Calculated properties

Q: What does DFT-HSE06 give for rhombohedral K2IrI6O18 (space group R-3, #148)?
A: The max abs(m) in Ir atomic spheres is 0.52 Bohr magnetons.

Task: estimate the r2SCAN+rVV10 result for orthorhombic Cu2Mo(NH3)4(CN)8 (space group Fdd2, #43).
Answer: N_v at 300 K 3.4e+20 per cm³, E(VB) − E(VB−1) in the spin channel of the valence-band maximum 0.00 eV and separation of the valence-band edges of the two spin channels 0.05 eV